[r²SCAN] MgZn3Ga (P21/m): Ga NQCC (absolute value) = 18.4 MHz, frequency of the uppermost Ga NQR line = 10.5 MHz
[r²SCAN+rVV10] Cs4BiH (C2/c): H NQCC (absolute value) = 0.0029 MHz, frequency of the uppermost H NQR line = 0.0024 MHz
[r²SCAN+U] RbCuAl(PO4)2 (P21/c): Cu NQCC (absolute value) = 94.7 MHz, frequency of the uppermost Cu NQR line = 47.4 MHz, EFG Vzz (Al) = 0.42 ×10²¹ V/m², EFG asymmetry parameter η at the Al site = 0.60, Al NQCC (absolute value) = 1.50 MHz, frequency of the uppermost Al NQR line = 0.424 MHz
[r²SCAN+rVV10] Ba2ZnSbTe5 (Cmc21): Sb NQCC (absolute value) = 57.3 MHz, frequency of the uppermost Sb NQR line = 17.2 MHz
[r²SCAN] Y6MnAl2 (P-62m): Al NQCC (absolute value) = 12.3 MHz, frequency of the uppermost Al NQR line = 3.69 MHz
[r²SCAN] CaMnRuAs2 (I-4m2): Mn NQCC (absolute value) = 25.3 MHz, frequency of the uppermost Mn NQR line = 7.18 MHz, EFG Vzz (Ru) = 3.72 ×10²¹ V/m², EFG asymmetry parameter η at the Ru site = 0.01, Ru NQCC (absolute value) = 41.4 MHz, frequency of the uppermost Ru NQR line = 12.4 MHz
[r²SCAN] SrCaGe2N4 (I-4): Ca NQCC (absolute value) = 5.49 MHz, frequency of the uppermost Ca NQR line = 1.18 MHz, EFG Vzz (N) = 4.49 ×10²¹ V/m², EFG asymmetry parameter η at the N site = 0.47, N NQCC (absolute value) = 2.22 MHz, frequency of the uppermost N NQR line = 1.92 MHz
[r²SCAN+U] Ca2CrTaO6 (P21/m): Ta NQCC (absolute value) = 1202 MHz, frequency of the uppermost Ta NQR line = 257 MHz
[r²SCAN+U] Na2Cu2B12O21 (C2/c): Cu NQCC (absolute value) = 87.7 MHz, frequency of the uppermost Cu NQR line = 43.9 MHz
[r²SCAN] SrAg2ZnSn (Imm2): Zn NQCC (absolute value) = 7.12 MHz, frequency of the uppermost Zn NQR line = 2.05 MHz, EFG Vzz (Sn) = -7.11 ×10²¹ V/m², EFG asymmetry parameter η at the Sn site = 0.72
[r²SCAN] Li4CaAs2 (R-3m): As NQCC (absolute value) = 23.4 MHz, frequency of the uppermost As NQR line = 11.7 MHz
[r²SCAN] CoPd2 (I4/mmm): Pd NQCC (absolute value) = 44.6 MHz, frequency of the uppermost Pd NQR line = 13.4 MHz